| formula | symmetry | method | formation energy [eV per atom] |
|---|---|---|---|
| Sn₂CdTe₃ | P3̄m1 | r2SCAN+rVV10 | -0.32 |